{"formula": "H loss from CH2N* to give HCN* and H* on the Si-terminated (10-11) facet of hexagonal-phase MoSi2", "xc": "rev-vdW-DF2", "remark": "this method missed its lab check", "activation barrier from the adsorbed reactant [eV]": 0.77}
{"formula": "reaction Ru(PhEt)(chd)* → Ru(cyclo[CH2CHCHCHCHCH])(PhEt)* + H* on Ru(0001) precovered with 3.8 NH per nm²", "case": "1.59 nm² cell, PhEt: ethylbenzene, chd: 1,3-cyclohexadiene", "xc": "optB88-vdW//rev-vdW-DF2", "remark": "the same calculation in rev-vdW-DF2 missed its lab check on clean surfaces' barriers", "activation barrier from the adsorbed reactant [eV]": 0.94, "energy of the transition state less that on the clean surface, both relative to the gas [eV]": 0.51}